| compound | symmetry | functional | result |
|---|---|---|---|
| Cs2PdTeO6 | P-3m1 | SevenNet-0 (machine-learned potential) | elastic stiffness coefficient c44 3.35 GPa; isotropic Poisson ratio (VRH) 0.334 |
| Ba2BiAs5 | Cm | r2SCAN | DOS within ~0.4 eV of EF 0.112 states/eV per atom; mixing enthalpy with respect to C2/m BaAs3 and C2/m BaBi3 2.656 meV atom⁻¹ |